Computed values

formula & symmetry & system & functional & remark & result & expt. \\
\hline
RbAlP & #12 & - & r2SCAN+rVV10 & - & volume 25.4 Å³/atom & - \\
ullmannite-type BiIrTe & - & - & HSE06 hybrid DFT & - & calculated least direct gap 1.24 eV & - \\
Fe2Co3 & I4/mmm & - & r2SCAN, for the best-conducting or the mean polarisation & above a zero of ε1 at 2.11 eV that is too damped to count & energy of the lowest plasmon for the best-conducting or the mean polarisation 8.82 eV & - \\
BaPt$_2$Al & #59 & - & r2SCAN meta-GGA & - & density 9.70 g/cm³; energy above competing phases 17 meV/atom; cohesive energy 5.23 eV/atom; states at Fermi level 0.36 per eV per atom & - \\
Sc8ZrN6 & R-3 & - & r2SCAN meta-GGA & - & bulk modulus 133 GPa & - \\
Ba$_3$SrRe$_2$O$_9$ & #164 & (01$\bar{1}$2) slab & r2SCAN meta-GGA & - & surface energy 0.69 J/m2 & - \\
CuMg$_2$GaSe$_4$ & #121 & - & r2SCAN meta-GGA & - & density 4.30 g/cm³; energy above competing phases 30 meV/atom; cohesive energy 3.53 eV/atom & - \\
Sc$_9$Ga$_3$O$_2$ & #164 & - & r2SCAN meta-GGA & - & formation energy -1.27 eV/atom & - \\
TlSc4Se3 & P63/mmc & - & DFT (PBEsol) & - & formation energy -1.35 eV/atom & - \\
ZnIn$_2$SnP$_4$ & #82 & temperature: 600, bands: hse06, carriers: electrons, doping: 19 & AMSET without the carriers' screening of phonons (r2SCAN's bands fitted to HSE06's, with spin-orbit coupling) & - & Seebeck coefficient with 10¹⁹ electrons per cm³ at 600 K by AMSET -153 μV/K; peak power factor with electrons at 600 K by AMSET 13.8 μW/(cm K²); peak power factor with electrons at 600 K by AMSET along the best axis 15.5 μW/(cm K²); ratio of the best axis's peak power factor with electrons at 600 K by AMSET to the worst axis's at that doping 1.4; peak figure of merit with electrons at 600 K for an assumed lattice 0.45 & - \\
SrAl$_2$O(BO$_3$)$_2$ & #167 & - & r2SCAN meta-GGA & - & magnetic moment 0.00 μB/atom & - \\
anti-PbO-type cobalt(II) selenide & - & - & r2SCAN+rVV10 & - & density 6.19 g/cm³; energy above competing phases 104 meV/atom; cohesive energy 4.02 eV/atom; states at Fermi level 0.74 per eV per atom & CoSe (NiAs type, P63/mmc): density 7.65 g/cm³; CoSe (P63/mmc): cohesive energy 721 kJ/mol (heats of formation) \\
SrGe(BO$_3$)$_2$ & #148 & - & harmonic phonons in HSE06 (as a correction to r2SCAN's) & - & mean phonon frequency by HSE06 544 cm⁻¹; zero-point energy by HSE06 101.2 meV per atom; lowest phonon among the waves that double the cell (negative if imaginary) by HSE06 80 cm⁻¹; highest phonon by HSE06 1421 cm⁻¹ & - \\
Zn$_2$TeO$_5$ & #33 & - & r2SCAN meta-GGA & - & formation energy -1.30 eV/atom & - \\
K$_2$SrCdSb$_2$ & #26 & - & HSE06 hybrid DFT & - & calculated band gap 0.86 eV & - \\
alpha-manganese molybdate & - & - & r2SCAN+U & - & density 4.14 g/cm³; energy above competing phases 18 meV/atom & density 4.05 g/cm³ \\
spinel cobalt gallate & - & - & r2SCAN+U, with HSE06's ε∞ & - & static dielectric constant 10.4 & static permittivity 9.2 (spinel) \\
Hf$_3$SnO$_8$ & #3 & temperature: 300, grain: 20 & Boltzmann equation in PBEsol & - & mean lattice thermal conductivity at 300 K by the Boltzmann equation in PBEsol 9.19 W/(m K); lattice thermal conductivity in its worst direction at 300 K by the Boltzmann equation in PBEsol 6.69 W/(m K); ratio of the best direction's lattice thermal conductivity to the worst's at 300 K by the Boltzmann equation in PBEsol 1.62; mean width of the phonons, as a share of their frequency, at 300 K by the Boltzmann equation in PBEsol 1.45 %; share of the lattice thermal conductivity that is tunnelling between modes at 300 K by the Boltzmann equation in PBEsol 3.52 %; mean lattice thermal conductivity in grains of 20 nm at 300 K by the Boltzmann equation in PBEsol 3.75 W/(m K) & - \\
ordered GaSb$_{0.5}$P$_{0.5}$ & #122 & - & r2SCAN+rVV10 & - & lattice thermal conductivity in its best direction at 300 K by the Boltzmann equation in r2SCAN 28.33 W/(m K); rise in the lattice thermal conductivity in r2SCAN with dispersion forces at 300 K with one isotope of each element 4.01 % & - \\
Y2Mo3Ge4 & P21/c & - & r2SCAN meta-GGA & - & density 7.88 g/cm³; energy above competing phases 12 meV/atom; cohesive energy 5.07 eV/atom; states at Fermi level 0.35 per eV per atom & - \\
Zn3In2Te6 & R3 & - & Boltzmann equation in the hybrid HSE06 & - & share of the lattice thermal conductivity that is tunnelling between modes at 300 K by the Boltzmann equation in HSE06 2.19 %; ratio of the best direction's lattice thermal conductivity to the worst's at 300 K by the Boltzmann equation in HSE06 1.09; lattice thermal conductivity in its worst direction at 300 K by the Boltzmann equation in HSE06 2.90 W/(m K); mean width of the phonons, as a share of their frequency, at 300 K by the Boltzmann equation in HSE06 1.55 %; mean lattice thermal conductivity in HSE06 at 300 K 2.98 W/(m K) & - \\
HgGa$_4$Sb$_4$Te & #160 & - & HSE06 hybrid DFT & - & calculated least direct gap 0.56 eV & - \\
Ca2Mg2As2O & C2/m & - & r2SCAN, averaged at 300 K, over all directions & - & mean hole mass 0.49 mₑ & - \\
ErMn$_2$Ge$_2$ & #139 & - & r2SCAN meta-GGA & - & shear modulus 50 GPa; Young's modulus 125 GPa & - \\